DFT results

Task: estimate the HSE06 result for BiSrO3 [R-3].
Answer: lattice constant a 6.080 Å, lattice constant c 14.59 Å, density 7.352 g/cm³, mean distance to the nearest neighbour 2.201 Å and shortest distance between two atoms 2.102 Å

Q: What does r2SCAN give for substitutional sodium on the silicon site (NaSi) in BaSi2 [P4332] (on 1 of 16 sublattice sites)?
A: The lattice constant a is 6.808 Å, the mean distance from the doped site to its 3 nearest neighbours is 2.739 Å and the change in volume per atom is 3.174 %.